DFT results

r2SCAN+rVV10 run on In-doped wurtzite AlN with In on 41.7% of cation sites, zero pressure, one Al28In20N48 SQS finished: mean Bader charge of Al = 2.49 e, mean Bader charge of In = 1.55 e, mean Bader charge of N = -2.10 e
r2SCAN+rVV10 run on Al/F co-doped o-HfO2 (nonpolar Pbcn, Al on 12.5% of cation sites, F on 6.25% of anion sites), zero pressure, one Hf28Al4O60F4 SQS finished: mean Bader charge of Al = 2.61 e, mean Bader charge of Hf = 2.74 e, mean Bader charge of O = -1.39 e, mean Bader charge of F = -0.87 e
r2SCAN+rVV10 run on w-Al0.75Sc0.25N with 12.5% Zr and 4.17% compensating vacancies on the cation sublattice, zero pressure, one Al28Sc12Zr6N48 SQS finished: mean Bader charge of Al = 2.49 e, mean Bader charge of Zr = 2.32 e, mean Bader charge of Sc = 1.89 e, mean Bader charge of N = -2.22 e
r2SCAN+rVV10 run on aluminum and tantalum co-doped ZrO2, monoclinic P21/c polymorph, 3.12% and 3.12% of cation sites respectively, zero pressure, one Zr30AlTaO64 SQS finished: mean Bader charge of Al = 2.60 e, mean Bader charge of Zr = 2.68 e, mean Bader charge of Ta = 3.03 e, mean Bader charge of O = -1.35 e
r2SCAN+rVV10 run on zinc blende Al0.67Sc0.33N with Y on 2.08% of the cation sites, stress-free, one quasi-random Al31Sc16YN48 cell finished: mean Bader charge of Al = 2.48 e, mean Bader charge of Sc = 1.86 e, mean Bader charge of Y = 1.93 e, mean Bader charge of N = -2.26 e
r2SCAN+rVV10 run on AlN, layered hexagonal, buckling suppressed by constraint, cation-site dopants Mg (16.7%) and V (8.33%), zero pressure, one Al36Mg8V4N48 SQS finished: mean Bader charge of Al = 2.52 e, mean Bader charge of Mg = 1.71 e, mean Bader charge of V = 2.01 e, mean Bader charge of N = -2.34 e
r2SCAN+rVV10 run on rock salt Al0.75Sc0.25N with Mg on 4.17% of the cation sites and O on 4.17% of the anion sites, stress-free, one quasi-random Al34Sc12Mg2N46O2 cell finished: mean Bader charge of Al = 2.53 e, mean Bader charge of Sc = 1.90 e, mean Bader charge of Mg = 1.72 e, mean Bader charge of O = -1.64 e, mean Bader charge of N = -2.37 e
r2SCAN+rVV10 run on O-doped wurtzite AlN with O on 6.25% of anion sites and charge-compensating vacancies on 2.08% of cation sites, Al47N45O3 cell, film with (0001) orientation at +1% equibiaxial strain finished: mean Bader charge of Al = 2.50 e, mean Bader charge of N = -2.50 e, mean Bader charge of O = -1.75 e
r2SCAN+rVV10 run on AlN:Sc (33.3 cat%), layered hexagonal structure with the layers fixed flat, on a wurtzite-phase (0001) template at -1% epitaxial strain, single quasirandom Al32Sc16N48 supercell finished: mean Bader charge of Al = 2.52 e, mean Bader charge of Sc = 1.85 e, mean Bader charge of N = -2.29 e
r2SCAN+rVV10 run on AlN:Gd (33.3 cat%), layered hexagonal structure with the layers fixed flat, on a wurtzite-phase (0001) template at -2% epitaxial strain, single quasirandom Al32Gd16N48 supercell finished: mean Bader charge of Al = 2.47 e, mean Bader charge of Gd = 1.87 e, mean Bader charge of N = -2.27 e
r2SCAN+rVV10 run on Al-doped antipolar orthorhombic Pbca HfO2 with 6.25% Al on the cation sites and 1.56% charge-compensating O vacancies on the O sites, epitaxial constraint: polar phase (111), biaxial strain -3%, orientation of lowest energy for this phase, 1 SQS, Hf30Al2O63 finished: mean Bader charge of Al = 2.60 e, mean Bader charge of Hf = 2.72 e, mean Bader charge of O = -1.38 e
r2SCAN+rVV10 run on cubic rocksalt (B1) AlN with 4.17% lanthanum substitution on the cation sublattice, zero pressure, one Al46La2N48 SQS finished: mean Bader charge of Al = 2.53 e, mean Bader charge of La = 1.74 e, mean Bader charge of N = -2.50 e
r2SCAN+rVV10 run on Hf0.5Zr0.5O2 in the polar orthorhombic Pca2_1 structure with Al replacing 12.5% and Ti replacing 6.25% of the cations, charge-balanced by vacancies on 3.12% of the O sites, zero pressure, one Hf13Zr13Al4Ti2O62 SQS (remark: a more distorted form of the stress-free polar phase is lower) finished: mean Bader charge of Al = 2.59 e, mean Bader charge of Hf = 2.71 e, mean Bader charge of Zr = 2.69 e, mean Bader charge of Ti = 2.34 e, mean Bader charge of O = -1.38 e
r2SCAN+rVV10 run on wurtzite AlN with Zn on 12.5% of the cation sites and Sn on 12.5% of the cation sites, stress-free, one quasi-random Al36Zn6Sn6N48 cell finished: mean Bader charge of Al = 2.50 e, mean Bader charge of Sn = 2.03 e, mean Bader charge of Zn = 1.10 e, mean Bader charge of N = -2.26 e
r2SCAN+rVV10 run on wurtzite AlN with Zn on 16.7% of the cation sites and Hf on 16.7% of the cation sites, (0001) film at +1% biaxial strain, one quasi-random Al32Zn8Hf8N48 cell finished: mean Bader charge of Al = 2.49 e, mean Bader charge of Zn = 1.09 e, mean Bader charge of Hf = 2.34 e, mean Bader charge of N = -2.23 e
r2SCAN+rVV10 run on La-doped wurtzite AlN with La on 8.33% of cation sites, film orientation (0001), 0% biaxial strain, Al44La4N48 simulation cell, one quasi-random structure finished: mean Bader charge of Al = 2.49 e, mean Bader charge of La = 1.81 e, mean Bader charge of N = -2.43 e
r2SCAN+rVV10 run on wurtzite AlN co-doped with Mg (25% of cation sites) and Hf (25% of cation sites), zero pressure, one Al24Mg12Hf12N48 SQS finished: mean Bader charge of Al = 2.49 e, mean Bader charge of Mg = 1.70 e, mean Bader charge of Hf = 2.33 e, mean Bader charge of N = -2.25 e
r2SCAN+rVV10 run on monoclinic (P21/c) Hf0.5Zr0.5O2 with Al on 12.5% of the cation sites and Nb on 12.5% of the cation sites, stress-free, one quasi-random Hf12Zr12Al4Nb4O64 cell finished: mean Bader charge of Al = 2.60 e, mean Bader charge of Hf = 2.72 e, mean Bader charge of Zr = 2.68 e, mean Bader charge of Nb = 2.87 e, mean Bader charge of O = -1.35 e
r2SCAN+rVV10 run on Mg/O co-doped Al0.75Sc0.25N (2.08% Mg on metal sites, 2.08% O on anion sites) constrained to the flat-layered hexagonal geometry, zero pressure, one Al35Sc12MgN47O SQS finished: mean Bader charge of Al = 2.52 e, mean Bader charge of Sc = 1.88 e, mean Bader charge of Mg = 1.71 e, mean Bader charge of N = -2.35 e, mean Bader charge of O = -1.65 e
r2SCAN+rVV10 run on La-doped wurtzite AlN with La on 8.33% of cation sites, zero pressure, one Al44La4N48 SQS finished: mean Bader charge of Al = 2.49 e, mean Bader charge of La = 1.81 e, mean Bader charge of N = -2.44 e
r2SCAN+rVV10 run on layered hexagonal polymorph of AlN (kept unbuckled) with indium on 16.7% of all metal sites (those of one basal plane filled before the adjacent plane is started), Al40In8N48 cell at its equilibrium lattice parameters finished: mean Bader charge of Al = 2.51 e, mean Bader charge of In = 1.68 e, mean Bader charge of N = -2.38 e
r2SCAN+rVV10 run on Al0.75Sc0.25N in the layered hexagonal phase constrained flat, with anion-site O at 12.5% and compensating cation vacancies at 4.17% of cation sites, zero pressure, one Al34Sc12N42O6 SQS finished: mean Bader charge of Al = 2.52 e, mean Bader charge of Sc = 1.90 e, mean Bader charge of N = -2.34 e, mean Bader charge of O = -1.68 e
r2SCAN+rVV10 run on wurtzite AlN co-doped with Zn (8.33% of cation sites) and Hf (8.33% of cation sites), film orientation (0001), +1% biaxial strain, Al40Zn4Hf4N48 simulation cell, one quasi-random structure finished: mean Bader charge of Al = 2.50 e, mean Bader charge of Zn = 1.09 e, mean Bader charge of Hf = 2.34 e, mean Bader charge of N = -2.37 e
r2SCAN+rVV10 run on AlN, layered hexagonal, buckling suppressed by constraint, cation-site dopants Mg (12.5%) and Ti (12.5%), zero pressure, one Al36Mg6Ti6N48 SQS finished: mean Bader charge of Al = 2.52 e, mean Bader charge of Ti = 2.06 e, mean Bader charge of Mg = 1.71 e, mean Bader charge of N = -2.36 e